Calculations on Ti$_{8}$C$_{3}$N$_{4}$ (space group C2/m) with DFT (r2SCAN) yield a theoretical density of 5.08 g cm⁻³, a formation energy ΔE$_{cp}$ relative to the most competing phases of 27 meV per atom, an atomisation energy per atom of 6.79 eV/atom and a DOS at the Fermi level of 0.26 per eV per atom. Calculations on Ni$_{4}$Be$_{3}$Si (nickel beryllium silicide) (space group R-3m) with DFT (r2SCAN) yield a theoretical density of 6.49 g cm⁻³, a formation energy ΔE$_{cp}$ relative to the most competing phases of 8 meV per atom, an atomisation energy per atom of 4.82 eV/atom and a DOS at the Fermi level of 0.52 per eV per atom. Calculations on GdScSi (gadolinium scandium silicide) (space group I4/mmm) with DFT (r2SCAN) yield a theoretical density of 5.49 g cm⁻³, a formation energy ΔE$_{cp}$ relative to the most competing phases of -38 meV per atom, an atomisation energy per atom of 4.97 eV/atom and a DOS at the Fermi level of 0.45 per eV per atom. With DFT (r2SCAN), we obtain for SrCa$_{2}$CdO$_{4}$ (strontium calcium cadmium oxide) (space group Cmmm) a theoretical density of 4.97 g cm⁻³, a formation energy ΔE$_{cp}$ relative to the most competing phases of 33 meV per atom and an atomisation energy per atom of 4.94 eV/atom. Calculations on AgAlTe2 (space group P-4m2) with DFT (r2SCAN) yield a theoretical density of 5.27 g cm⁻³, a formation energy ΔE$_{cp}$ relative to the most competing phases of 30 meV per atom and an atomisation energy per atom of 3.16 eV/atom. With r²SCAN+D4, we obtain for ordered SbTe$_{0.5}$S$_{2.5}$ (space group Cmcm) a theoretical density of 3.67 g cm⁻³ and a formation energy ΔE$_{cp}$ relative to the most competing phases of 115 meV per atom. With r²SCAN+rVV10, we obtain for Sc$_{5}$Si$_{2}$Sb$_{2}$ (space group Cmce) a theoretical density of 4.54 g cm⁻³, a formation energy ΔE$_{cp}$ relative to the most competing phases of -29 meV per atom, an atomisation energy per atom of 5.03 eV/atom and a DOS at the Fermi level of 0.73 per eV per atom. Calculations on TlScCr2O8 (space group P-3m1) with r²SCAN+U yield a theoretical density of 3.99 g cm⁻³ and a formation energy ΔE$_{cp}$ relative to the most competing phases of -36 meV per atom.